Computed values

Formula & Symmetry & System & measured & Method & Remark & ω$_{max}$(Γ) [cm^-1] \\
\hline
InPO$_{4}$ & Cmmm, #65 & +5.4% shear strain between [010] and [100] & - & SevenNet-l3i5 (machine-learned potential) & without LO-TO splitting & 794 \\
CsRb$_{2}$InCl$_{6}$ & R3, #146 & - & - & PBEsol & without LO-TO splitting & 263 \\
YRhC2 & Amm2 & - & - & MACE-MPA-0 (machine-learned potential) & without LO-TO splitting & 1316 \\
Ti$_{3}$Rh & Fm-3m, #225 & - & - & MACE-MPA-0 (machine-learned potential) & not the ground state; without LO-TO splitting & 207 \\
YSi2 & P6/mmm & +1.2% uniaxial strain along [1-100] & - & HSE06 & without LO-TO splitting & 451 \\
Hg$_{4}$STe$_{3}$ & R3m, #160 & on the lattice of Cd4STe3 & - & PET-OMAD-S (machine-learned potential) & without LO-TO splitting & 245 \\
Ti2TaAl3 & Cmmm & - & - & HISS & without LO-TO splitting & 340 \\
CaAgZnSi2 & I-4m2 & +3% biaxial strain in the (001) plane & - & r2SCAN & without LO-TO splitting & 456 \\
LaNiZnGa$_{2}$ & I-4m2, #119 & - & - & HSEsol & without LO-TO splitting & 238 \\
TiS$_{3}$ & Cmcm, #63 & +0.75% biaxial strain in the (010) plane & unstrained TiS3 (P21/m): highest zone-centre phonon = 559 cm⁻¹ (Ag diatomic S-S stretch, Raman) & r²SCAN+D3(BJ) & without LO-TO splitting & 572 \\
CdMg$_{4}$S$_{4}$Se & R3m, #160 & - & - & r2SCAN & without LO-TO splitting & 396 \\
Cu$_{2}$TlGaSe$_{4}$ & I-42m, #121 & - & - & r2SCAN & without LO-TO splitting & 251 \\
Ti$_{2}$WNi & Fm-3m, #225 & +0.5% uniaxial strain along [001] & - & HSE06 & without LO-TO splitting & 283 \\
Ta4Nb3 & P6/mmm & -2.4% biaxial strain in the (0001) plane & - & r2SCAN & without LO-TO splitting & 350 \\
MgPdZn & Amm2, #38 & - & - & PBEsol & without LO-TO splitting & 307 \\
B$_{2}$CSe & I-42d, #122 & - & - & r2SCAN & without LO-TO splitting & 966 \\
Ba$_{2}$SrAs$_{2}$ & P-3m1, #164 & +0.75% biaxial strain in the (0001) plane & - & HSE06 & without LO-TO splitting & 139 \\
BaSrGa$_{4}$O$_{8}$ & P-31m, #162 & - & - & PBEsol & without LO-TO splitting & 839 \\
Cd$_{3}$ZnS$_{2}$Se$_{2}$ & R3m, #160 & - & - & PET-OMat-S (machine-learned potential) & without LO-TO splitting & 296 \\
LuScN2 & C2/m & - & - & SevenNet-0 (machine-learned potential) & without LO-TO splitting & 642 \\
ScInAlN$_{3}$ & P3m1, #156 & -0.75% uniaxial strain along [1-100] & - & PBEsol & without LO-TO splitting & 665 \\
CsSnCl$_{3}$ & I4/mcm, #140 & - & - & PBEsol0 & without LO-TO splitting & 245 \\
NaSrAlH$_{6}$ & F-43m, #216 & - & - & r²SCAN+D4 & without LO-TO splitting & 1591 \\
PtAg$_{3}$ & Pm-3m, #221 & +2% uniaxial strain along [111] & - & PET-OMAD-S (machine-learned potential) & without LO-TO splitting & 186 \\
BiO$_{2}$ & C2/c, #15 & +3% uniaxial strain along [001] & - & PBEsol & without LO-TO splitting & 642 \\
Cu3AsS4 & P-43m & - & - & LDA & without LO-TO splitting & 344 \\
Ga3AlBP5 & R3m & - & - & r2SCAN & without LO-TO splitting & 709 \\
ZrTiGe$_{2}$O$_{8}$ & Immm, #71 & - & - & PET-OMat-S (machine-learned potential) & without LO-TO splitting & 779 \\
Ga$_{7}$P$_{3}$As$_{3}$Sb & R3m, #160 & +1.2% uniaxial strain along [0001] & - & r2SCAN & without LO-TO splitting & 369 \\
Fe$_{3}$As$_{2}$ & P-3m1, #164 & on the lattice of Ru3As2 & - & HSE06 & doubtful; without LO-TO splitting & 273 \\
PtGe2 & Pnnm & - & - & HSE06 & without LO-TO splitting & 259 \\
TaCuSi2 & P4/nmm & - & - & HSE06 & without LO-TO splitting & 386 \\